Simulation summary

| crystal | space group | method | remark | ΔH_mix relative to CoNi3GeSi3 (R3) and CoRu3GeSi3 (R3) [meV/atom] |
|---|---|---|---|---|
| RuNi5Co2Ge2Si6 | P1, #1 | HISS | doubtful: it includes the strain energy of another functional's geometry | 1.402 |